First-principles data

At the LAK on r²SCAN geometries level, an In atom (bonded to 5 O; 3.88 Å from the defect) at an O vacancy holding one H (charge +1; as H on metal; the missing O was bonded to 3 Ga; nearest metals Ga at 1.8 Å, Ga at 2.0 Å, Ga at 2.2 Å, Ga at 3.1 Å and Zn at 3.1 Å) in amorphous In-Ga-Zn oxide (In:Ga:Zn = 1:4:1) (remark: such values missed their lab check, which had only other elements; a learned potential made the glass) shows a ¹¹⁵In C_Q of -96 MHz.
According to LDA, polar orthorhombic (Pca21) Hf0.5Zr0.5O2 with Ce on 6.25% of the cation sites ((111) film at -1% biaxial strain, one quasi-random Hf15Zr15Ce2O64 cell, single domain, axis 1 the long one and 3 along the polarization as counted from fluorite) (remark: not checked against measurements) has a piezoelectric tensor component e33 of -1.86 C/m2, a piezoelectric tensor component e31 of -1.02 C/m2, a piezoelectric tensor component e32 of -1.54 C/m2, a piezoelectric tensor component e15 of -0.08 C/m2 and a piezoelectric tensor component e24 of 0.78 C/m2.
According to rev-vdW-DF2, Pt(CH2) adsorbed on the Pt(111) surface has an adsorbate net charge from Bader charge analysis of 0.06 e, a Δφ on adsorption at 1.29 nm² per adsorbate of -0.50 eV and a highest harmonic vibrational frequency of the adsorbate of 3001 1/cm.
According to PBEsol, titanium-doped HfO2 in the polar Pca2_1 phase, Ti on 6.25% of cation sites (no applied stress, random alloy modelled by one Hf30Ti2O64 SQS, single-domain, axis convention: 1 the longest axis, 3 parallel to P on the fluorite-referenced branch) (remark: not checked against measurements) has an elastic stiffness C44 of 88 GPa, an elastic stiffness C55 of 86 GPa and an elastic stiffness C66 of 130 GPa.
At the PBEsol on rescaled r²SCAN geometries level, F trapped at a vacancy of Ir in IrO2 (P42/mnm) (F next to 2 Ir and 1 O, host O displaced off the lattice sites, including the vacancy's formation, F taken from F2 gas, removed Ir referred to the pure element) (remark: not checked against measurements) shows a solution energy without ZPE correction of 3.74 eV and a solution energy with zero-point vibrational energy (ZPVE) evaluated at the r2SCAN level of 3.78 eV.
At the r²SCAN+rVV10 level, the removal of one surface atom as GeH2(g) on initially clean Ge(100)-p(2×2) with buckled dimers after adsorption of 7.8 H atoms per nm² (1.28 nm² supercell) (remark: not checked against measurements; a rebuilt layer, which a real surface needn't reach; an upper bound) shows a ΔE_removal at the most favorable site found, with any ligands drawn from the surface of 3.99 eV.
At the RPBE//r²SCAN+rVV10 level, the reaction AsH3(g) → AsH2* + H* (dissociative adsorption) at the two atoms of one dimer (bare Si and bare Si) on clean Si(001)-2×1 with a single Sn atom at the nearest non-bonded equivalent surface site (2.36 nm² supercell) (remark: r2SCAN+rVV10 missed its lab check on barriers; the adsorbed state is at another site) shows an activation energy from the adsorbed state of 0.59 eV.
According to HSE06-D3(BJ)//r²SCAN+rVV10, the reaction N-H* + Si2Cl6 → N-Si(SiCl3)Cl2* + HCl (first ligand exchange; SiCl3 = trichlorosilyl) on β-Si3N4(0001) with 6.0 NH2 and 6.0 NH per nm² (1.50 nm² cell) (remark: not checked against measurements) has a precursor-state adsorption energy before reaction (negative = bound) of -1.04 eV.